Computed values

At the r2SCAN+D3(BJ) level, Ga4Te3Se [Pm] (+3% shear strain between [100] and [010]) (remark: without LO-TO splitting) shows a highest-frequency Γ mode without LO–TO splitting of 291 1/cm.
At the mBJ level, monoclinic K2MgZrS4 (potassium magnesium zirconium sulfide) [P2/m, monoclinic] (remark: doubtful) shows a hole effective mass mh* harmonically averaged over directions of 0.905 m_e.